alpha-GaN, nitrogen monovacancy (V_N), charge +1, no free-carrier scattering, 1e20 defects/cm³, averaged over directions by HSE06 (partly with r²SCAN force constants) + T-matrix and Boltzmann transport (remark: the same calculation in r2SCAN missed its lab check on dopants that give free carriers; the defect's scattering is probably a little low; a lower structure may have been missed; this charge state may not be the stable one) -> relative lowering of the 300 K lattice thermal conductivity 59 %, thermal resistivity increment ΔW (300 K) 6.0 m K/kW